* the gas-phase protolysis BCl3 + CH3SH → BCl2SCH3 + HCl: ωB97X-D3(BJ) length of the new boron–sulfur bond in the first reaction product 1.77 Å, MBO(B–S) for the new bond in the first product 1.42, q_Hirshfeld(B) in product 1 0.10 e, H–Cl internuclear separation for the new bond in the second-listed product 1.28 Å, Mayer bond order between the newly bonded H and Cl atoms in the second product 0.99
* polar orthorhombic (Pca21) Hf0.5Zr0.5O2 with Y on 3.12% of the cation sites and F on 1.56% of the anion sites, stress-free, one quasi-random Zr16Hf15YO63F cell: r2SCAN meta-GGA (remark: not checked against measurements) mean electronic dielectric constant 4.82
* protolytic elimination of CH3OH from Si(OCH3)3(OH) + H2O to form Si(OCH3)2(OH)2 in the gas phase: PBE0-D3(BJ)//ωB97X-D3(BJ) enthalpy change from reactants to products at 298 K 2.4 kJ/mol
* hexagonal La2O3 (P-3m1, no. 164), F_O–Al_La, charge +1, on the O site with 6 La at 2.73 Å: r2SCAN meta-GGA q_Bader(O) averaged over 2 atoms 1.8 Å from the defect center -1.52 e, q_Bader(La) averaged over 2 atoms 2.9 Å from the defect center 2.12 e, atoms-in-molecules (AIM) charge of one oxygen atom 3.2 Å from the defect's center -1.52 e, atoms-in-molecules (AIM) charge of one oxygen atom 3.3 Å from the defect's center -1.49 e, q_Bader(La) averaged over 2 atoms 3.3 Å from the defect center 2.11 e, atoms-in-molecules (AIM) charge of one oxygen atom 3.4 Å from the defect's center -1.36 e
* 2 B_Mg + 1 V_Mg in 16-formula-unit rock-salt MgO, lowest arrangement found, stress-free, space group Fmm2, pseudocubic axes a ≤ b ≤ c, single domain at 0 K and fixed strain: DFT-LDA (remark: not checked against measurements; r2SCAN+rVV10 misses the rise in permittivity seen in real (Be,Mg)O films) secant permittivity along c between ±1 MV/cm 11.2, induced polarisation along the c axis at 1 MV/cm 0.90 μC cm⁻², energy-storage density W at E = 1 MV/cm (E ∥ c) 0.45 J/cm³
* the reaction CHCHCCH(O)CH2CH2CC* → CCHCCH(O)CH2CH2CC* + H* on Ir(100): harmonic transition-state theory on RPBE//rev-vdW-DF2 decadic logarithm of the forward rate coefficient in s⁻¹ at 200 °C 3.5, decadic logarithm of the forward rate coefficient in s⁻¹ at 300 °C 5.2, decadic logarithm of the forward rate coefficient in s⁻¹ at 400 °C 6.5, log10 of the reverse rate constant in s⁻¹ at 300 °C, per site at unit coverages 6.7
* 4H-SiC (P63mc, no. 186), F_i–Mg_Si, 4H polytype, charge -1, C1 but nearly Cs symmetry, local vibrational mode: the highest of 6 found about its light atoms, mainly a stretch of C-F: r2SCAN meta-GGA (remark: the structure changed as it relaxed; further local modes may be missing) mode frequency (harmonic) 1033 cm-1, vibrational frequency in the harmonic approximation with magnesium-26 rather than magnesium-24 in the defect center 1032 cm-1, ω_harm (one ¹²C → ¹³C, 1.43 Å from defect F) 1017 cm-1
* amorphous Ga-Zn mixed oxide with a molar Ga-to-Zn ratio of 5:1, O atom (neighbours Ga at 1.89 Å (which has 5 O), Ga at 1.96 Å (6 O), Ga at 1.98 Å (5 O), Ga at 2.04 Å (5 O)), defect-free, quenched sample 8, 1 eV broadening, energy scale calibrated to ZnO's measured peak: r2SCAN with a full core hole (remark: such values missed their lab check; a learned potential made the glass) O K-edge absorption onset at a cross section of 0.25 Mb 533.32 eV, center of mass of the O K-edge XAS spectrum between 528 and 548 eV 539.43 eV, oxygen K-edge absorption peak energy (1st of 2 peaks) 535.2 eV, position of the 2nd of 2 oxygen K-edge absorption peaks 539.8 eV
* the aqueous equilibrium [Au(C6H5N3)(H2O)]⁺ ⇌ [Au(C6H4N3)(H2O)] + H⁺, ligand, in any protonation state: benzotriazole: PBE0-D3(BJ)/SMD//B3LYP-D4 with no outer waters and a literature proton hydration energy (remark: the same calculation in ωB97M-V/SMD missed its lab check; the method's mean absolute error on like measurements is 4.1 log units) pKa value at 25 °C 4.7
* bare Rh(111), ordered monolayer of the carboxylic acid C12H22O2 (R-COOH → RCOO* + ½ H2, R = undec-10-enyl): BEEF-vdW on rev-vdW-DF2 geometries (remark: this kind of calculation missed its lab check) grafting density σ with minimum energy per molecule (σ = 4.02, 4.6 or 5.36) 4.02 molecules/nm²
* TiC (Fm-3m), Pd on Ti's site, rich limits set by the pure elements or spontaneous vacancies, ignoring other compounds: PBEsol on r2SCAN geometries (remark: not checked against measurements) defect formation energy of dissolved Pd, Ti-rich chemical potentials, bulk Pd reference 3.75 eV, defect formation energy of dissolved Pd, C-rich chemical potentials, bulk Pd reference 3.08 eV
* water-phase oxidation of Ge-H in the SiGe model cluster GeH2(SiH3)-H by H2O2 with the F⁻ anion, 3 further explicit waters, etchant at 1 mol/L, its parts already together, one-step oxidation: LC-ωPBE-D3(BJ)/SMD//B3LYP-D4 (remark: this method missed its lab check; the change with temperature is unreliable; B3LYP-D4 and ωB97M-V disagree, so the saddle may be misplaced; ωB97M-V's barriers for Ge and SiGe are far above those from measured etch rates) log10 of the Eyring rate constant per bond (s⁻¹) at 80 °C and 1 M preassociated etchant -16.3
* amorphous-phase InGaZnO4, O atom (bonded to 1 In, 1 Ga and 1 Zn; to 1 In, 2 Ga and 1 Zn without the defect; 2.70 Å from the defect) at interstitial H (charge -1; as H on metal; nearest metals Zn at 1.6 Å, In at 1.9 Å, Zn at 2.5 Å, Ga at 3.5 Å and Ga at 3.5 Å): LAK on r2SCAN geometries (remark: such values missed their lab check; a learned potential made the glass; usually not the lowest form at this charge; the sign means little, as η is near 1) C_Q(¹⁷O) 3.93 MHz
* short-circuited Mo(110)/Hf0.5Zr0.5O2(001)/Mo(110) capacitor with a polar Pca2_1 film, 8 cation planes thick, ordered alloy, bcc Mo strained to fit the film, abrupt single-domain model, polarization counted from cubic fluorite, polarized from bottom to top, with one added O atom between cation planes 2 and 3 from the bottom, one per 79 Å², neutral cell: r2SCAN+rVV10 (remark: not checked against measurements) post-relaxation distance from the extra O to its nearest Zr 2.13 Å, distance from the added O to the nearest O (after relaxation) 1.48 Å, post-relaxation distance from the extra O to its nearest Hf 2.11 Å
* Ge(100)-(2×1) passivated with one Cl per dimer atom (two per dimer), etch step (*Ge)2GeCl2 + Br(g) → (*Ge)GeBrCl2 + *Ge• (Br• breaking the Ge-Ge back bond; once the site has reacted with 1 Cl2), 1.28 nm² cell: r2SCAN+rVV10 (remark: includes the strain of a crowded layer; its electronic state is in doubt) interatomic Ge-Br distance in the activated complex (bond made by the reaction) 3.11 Å, Ge–Ge distance at the saddle point, bond broken by the reaction 2.59 Å, lower bound on the imaginary frequency of the transition state 47 cm-1
* (0001) face of bare rhenium, ordered monolayer of the amine C10H6F17N (R-NH2 → RNH2*, R = 1H,1H,2H,2H-perfluorodecyl), 3.05 molecules per nm², 1 per cell: rev-vdW-DF2 (remark: this kind of calculation missed its lab check; such tilts were far too large) angle between the chain axis and the surface normal 43 deg
* an antiparallel bilayer of CdCl2 on HfSe2 midway between AbC AcB and AbC BaC stacking, sites lettered from the bottom, anions in capitals, strained to a common lattice: r2SCAN+rVV10 (remark: not checked against measurements) total energy relative to the AbC AcB stacking 16.64 meV per unit cell, interlayer gap Δz between the interfacial atomic planes 3.225 Å, electrostatic potential difference (vacuum above minus vacuum below) 51.2 mV
* amorphous Ga-Zn oxide (Ga:Zn = 1:2), O atom (bonded to 1 Ga and 3 Zn at 1.84 to 2.09 Å) (the higher in coupling of 2 such), defect-free, quenched sample 5: r2SCAN with semicore states (remark: such values missed their lab check; a learned potential made the glass) C_Q(¹⁷O) -2.70 MHz
* cubic GaAs, Te_As–Ga_As, charge 0, spin 1/2, about Cs symmetry, nucleus: Ga with 4 Ga at 2.38 to 2.56 Å, part of the defect and with the most spin: HSE06 hybrid DFT N↑ − N↓ in the atom's Voronoi cell 0.247 electrons, PAW-sphere s spin population of the atom 0.001 electrons, p-orbital spin population in the atom's PAW sphere 0.201 electrons, atomic d spin population ρd (PAW sphere) 0.012 electrons
* interstitial H atom near the interface of an Al2O3 layer on Si(001), 0.8 Å into the amorphous Al2O3 from interface 2, the lower (001) face of Si against Al2O3, bonded to 1 O at charge +1, bonded to 1 Si at charge -1: HSE06 hybrid DFT (remark: one site in one model; its depth differs with its charge; this method missed its lab check; includes rebonding) ΔQ between the relaxed geometries of charge states +1 and -1 11.5 amu^½ Å
* monoclinic HfO2 (P21/c, no. 14), N_i–Ti_Hf, charge +3: r2SCAN meta-GGA atoms-in-molecules (AIM) charge of one oxygen atom 2.4 Å from the defect's center -1.32 e, atoms-in-molecules (AIM) charge of one oxygen atom 3.1 Å from the defect's center -1.31 e, atoms-in-molecules (AIM) charge of one hafnium atom 3.3 Å from the defect's center 2.67 e, atoms-in-molecules (AIM) charge of one oxygen atom 3.3 Å from the defect's center -1.31 e, atoms-in-molecules (AIM) charge of one hafnium atom 3.5 Å from the defect's center 2.64 e, atoms-in-molecules (AIM) charge of one oxygen atom 3.7 Å from the defect's center -1.28 e
* interstitial H atom near the interface of a Si4O5N2 layer on Si(001), 8.2 Å into the Si from interface 2, bonded to 2 Si at charge +1, bonded to 1 Si at charge -1: r2SCAN meta-GGA (remark: one site in one model; a metastable level in HSE06; its depth differs with its charge; the same calculation in HSE06 missed its lab check) (0/-1) charge transition level above the Si VBM 0.61 eV
* bare C-type (bixbyite) Y2O3(111), etch step *Y + *OH + HCl(g) → *Y-Cl + H2O(g) (HCl turning OH into H2O; once the site has reacted with 1 HCl), 1.94 nm² cell: rev-vdW-DF2//r2SCAN+rVV10 (remark: not checked against measurements) intrinsic activation barrier (referenced to the adsorbed reactants) 0.51 eV, barrier height relative to the separated reactants 0.19 eV, backward barrier from the surface-bound products 1.08 eV, ΔE_overall (maximum of later-state minus earlier-state energy, incl. desorption) 0.54 eV
* vacancy-compensated Gd-doped Hf0.5Zr0.5O2 (monoclinic, P21/c) with 12.5% Gd on cation sites and 3.12% vacancies on O sites, clamped to the polar phase's (111) plane at +2% biaxial strain, in its own lowest orientation, one quasi-random Hf14Zr14Gd4O62 cell: r2SCAN meta-GGA (remark: not checked against measurements; the polar phase is strongly distorted) total energy relative to the ferroelectric orthorhombic (Pca2_1) film 7.4 meV per formula unit
* a single Ru adatom on Cu(111) with Ru in a quarter of its top layer: DFT (PBEsol) (remark: functionals disagree on its spin; the added element's arrangement is assumed) shortest distance to an Cu atom at the transition state of the lowest-barrier hop 2.27 Å, transition-state height above the clean surface's topmost atom, for the lowest-barrier hop 1.38 Å, Bader charge in the transition state (TS) of the easiest hop 0.00 e, abs(μ_spin) on the adatom (Hirshfeld, easiest-hop saddle) 0.91 Bohr magnetons
* wurtzite GaN (P63mc, no. 186), Sn_Ga–Fe_Ga, in its lowest form at each charge: HSE06 hybrid DFT (remark: not checked against measurements) relaxation volume of the defect with charge 0 9.0 Å^3, biaxial strain coefficient of the formation energy, (001) plane, tensile strain positive, charge state q = 0 -191 meV/%, strain sensitivity of the defect formation energy under [100] uniaxial tensile stress, signed minimum over orientations (q = 0) -73 meV/%, maximum ∂E_form/∂ε over orientations, uniaxial tension along [100] with lateral relaxation, charge state 0 -61 meV/%
* vitreous GeO2, one N2 molecule, at one cell's bottleneck, in a ring of 11 Ge and 11 O atoms, centred 1.72 Å from the nearest atom of the undisturbed glass, closest contact N to O 2.57 Å: r2SCAN on r2SCAN+rVV10 geometries (remark: not checked against measurements; a learned potential made the glass; the top is approximate, as no saddle converged) activation energy of permeability (peak of the lowest-barrier path across the glass, gas-phase reference) 1.59 eV, Ea for diffusion (highest transition state on the easiest route through the glass vs. the most stable site) 1.58 eV
* dissociation of adsorbed Mo(CH3C(O)CHC(CH2)O)(acac) into Mo(acac)* and CH3C(O)CHC(CH2)O* on Mo(111), acac: acetylacetonate: RPBE//rev-vdW-DF2 (remark: this method puts whole depositions too far uphill) ΔE of reaction with adsorbates at infinite separation -0.28 eV
* AlN(10-10) (clean surface), C atom (in C4F3; bonded to F and C, and to Al of the surface) of reacted hexafluorobutadiene (split into 3 × F (on Al) and C4F3 (on Al and N)), coverage 1.08 per nm²: r2SCAN ΔSCF on r2SCAN+rVV10 geometries (remark: its lab check passed, but had no case like this; other products may be lower) C 1s core-level binding energy (CLBE, from the surface's pre-adsorption vacuum level, aligned to one measured peak) 290.25 eV
* reaction AlH3(N(CH3)3)* → AlH2(N(CH3)3)* + H* on Al-terminated Al3Ta(110) precovered with 7.2 CH3 per nm², 1.4 nm² cell: harmonic transition-state theory on rev-vdW-DF2 (remark: this method missed its lab check on clean surfaces' barriers; the layer has a lower arrangement that the search missed; any barrier to entering the layer is left out; only an estimate, as no saddle converged; may be too fast, as any rise to the separated fragments isn't counted) log10 of the probability of reaction per impinging gas molecule at 300 °C, provided the layer does not block it 0.0
* F-substituted anatase TiO2 (I41/amd) ([F] = 9.1×10²⁰ cm⁻³, 1.56% of O sites), periodic array of neutral dopants, at the undoped r2SCAN lattice, no spin-orbit coupling: r2SCAN meta-GGA (remark: not checked against measurements) Fermi level position above the CBM 0.310 eV
* h-BN-like GaN with 16.7% In substitution on the cation sublattice, layers constrained to be planar, clamped to the wurtzite phase's (0001) plane at -2% biaxial strain, one quasi-random Ga40In8N48 cell: DFT-LDA (remark: not checked against measurements) a lattice parameter 3.146 Å, lattice constant c 5.586 Å